First-principles data

4H-silicon carbide, Cl<sub>C</sub>-P<sub>C</sub> pair, 4H polytype, charge -1, spin 1/2, on the hexagonal site of C and the quasi-cubic site of C, about C1 symmetry, nucleus: C with 4 Si at 1.87 to 1.89 Å, 4.42 Å from the atom with the most spin by HSE06 (remark: probably depends on the cell's size) → isotropic ¹³C hyperfine coupling a 21.9 MHz, axial ¹³C hyperfine coupling b (A∥ = a + 2b) 1.41 MHz, net spin on the atom (in its Voronoi cell) 0.015 electrons, net s spin on the atom (in its PAW sphere) 0.003 electrons, net p spin on the atom (in its PAW sphere) 0.007 electrons